Calculated properties

We ran ωB97X-D3(BJ) on the entrance-channel complex of the gas-phase Nb(CH3O)2Cl3 + CH3OH → Nb(CH3O)3Cl2 + HCl protolysis (spin-zero state) and found that its r_H–Cl (bond formed during the reaction) is 2.41 angstrom and its Mayer bond index of the H-Cl bond that the reaction creates is 0.04.